First-principles data

Within r2SCAN on HSE06 geometries, the chlorine-silicon pair (Cl_O–Si_Zr) in monoclinic ZrO2 (P21/c) (charge 0, spin 1/2, on the O site with 3 Zr at a mean 2.09 Å, about C1 symmetry, nucleus: O with 4 Zr at 2.12 to 2.31 Å, 2.12 Å from the atom with the most spin) (remark: this charge is never the stable one; in a test radical the isotropic part was over 25% off the all-electron value) is found to have an isotropic hyperfine parameter a for ¹⁷O of -3.18 MHz and an A_dip(¹⁷O) (A∥ = A_iso + 2A_dip) of -6.07 MHz. The gallium-magnesium pair (Ga_Al–Mg_Al) in theta-Al2O3 (charge +1, spin 1, on the Al site with 4 O at a mean 1.77 Å and the Al site with 6 O at a mean 1.93 Å, about C1 symmetry, nucleus: O with 3 Al at 1.77 to 1.87 Å, 2.63 Å from the atom with the most spin) was studied in r2SCAN on HSE06 geometries (remark: in a test radical the isotropic part was over 25% off the all-electron value), where its isotropic hyperfine parameter a for ¹⁷O equals -6.52 MHz and its A_dip(¹⁷O) (A∥ = A_iso + 2A_dip) equals -6.44 MHz. Within HSE06 hybrid DFT, the lanthanum-zirconium pair (La_Hf–Zr_Hf) in monoclinic HfO2 (P21/c) (charge +2, spin 3/2, about C1 symmetry, nucleus: O with 2 Hf at 2.05 to 2.11 Å, 1 O at 2.10 Å and 1 La at 2.34 Å, 6.03 Å from the atom with the most spin) is found to have an isotropic hyperfine parameter a for ¹⁷O of -19.2 MHz, an A_dip(¹⁷O) (A∥ = A_iso + 2A_dip) of -26.9 MHz, a nuclear quadrupole coupling constant of ¹⁷O of -8.16 MHz, a quadrupolar asymmetry parameter η_Q of 0.31, a Voronoi spin population of the atom of 0.487 electrons and a s-projected spin magnetization within the atom's PAW sphere of 0.010 electrons. Within PBEsol on HSE06 geometries, Ag on Zn's site next to a vacancy of Zn in wurtzite ZnO (P63mc) (charge +1, spin 1, about C1 symmetry, nucleus: O with 3 Zn at 2.01 Å, with the most spin) (remark: the ground state is unsure) is found to have an isotropic hyperfine parameter a for ¹⁷O of -8.26 MHz, an A_dip(¹⁷O) (A∥ = A_iso + 2A_dip) of -25.2 MHz, a nuclear quadrupole coupling constant of ¹⁷O of -2.59 MHz and a Voronoi spin population of the atom of 0.403 electrons. Within r2SCAN on HSE06 geometries, Fe on Ga's site next to N on O's site in beta-Ga2O3 (C2/m) (charge +1, spin 5/2, on the Ga site with 6 O at a mean 2.00 Å and the O site with 3 Ga at a mean 1.87 Å, about Cs symmetry, nucleus: O with 2 Ga at 1.83 to 1.95 Å and 1 Fe at 1.94 Å, 1.94 Å from the atom with the most spin, mean of 2 alike) (remark: in a test radical the isotropic part was over 25% off the all-electron value) is found to have an isotropic hyperfine parameter a for ¹⁷O of -16.1 MHz and an A_dip(¹⁷O) (A∥ = A_iso + 2A_dip) of -2.02 MHz. Vanadium substituting for magnesium in MgO (Fm-3m) (charge +2, spin 1/2, about D4h symmetry, nucleus: O with 1 V at 1.90 Å and 5 Mg at 2.16 to 2.37 Å, 1.9 Å from the atom with the most spin, mean of 2 alike) was studied in HSE06 hybrid DFT, where its isotropic hyperfine parameter a for ¹⁷O equals 2.70 MHz, its A_dip(¹⁷O) (A∥ = A_iso + 2A_dip) equals -0.21 MHz, its nuclear quadrupole coupling constant of ¹⁷O equals -1.23 MHz, its quadrupolar asymmetry parameter η_Q equals 0.00, its Voronoi spin population of the atom equals -0.023 electrons and its s-projected spin magnetization within the atom's PAW sphere equals -0.001 electrons. Mg on Si's site next to Sn on Si's site in alpha-quartz SiO2 (P3221) (charge -1, spin 1/2, about C1 symmetry, nucleus: O with 1 Si at 1.60 Å and 1 Mg at 1.91 Å, 2.31 Å from the atom with the most spin) was studied in PBEsol on HSE06 geometries (remark: HSE06, which gave the structure, may spread the hole too far), where its isotropic hyperfine parameter a for ¹⁷O equals -46.5 MHz, its A_dip(¹⁷O) (A∥ = A_iso + 2A_dip) equals -56.5 MHz, its nuclear quadrupole coupling constant of ¹⁷O equals -5.01 MHz and its Voronoi spin population of the atom equals 0.365 electrons. The aluminum-titanium pair (Al_Si–Ti_Hf) in hafnon (HfSiO4) (charge +2, spin 3/2, about C1 symmetry, nucleus: O with 1 Al at 1.79 Å and 1 Ti at 1.97 Å, 2.81 Å from the atom with the most spin) was studied in HSE06 hybrid DFT, where its isotropic hyperfine parameter a for ¹⁷O equals -24.9 MHz, its A_dip(¹⁷O) (A∥ = A_iso + 2A_dip) equals -32.6 MHz, its nuclear quadrupole coupling constant of ¹⁷O equals -9.84 MHz, its quadrupolar asymmetry parameter η_Q equals 0.50, its Voronoi spin population of the atom equals 0.700 electrons and its s-projected spin magnetization within the atom's PAW sphere equals 0.014 electrons.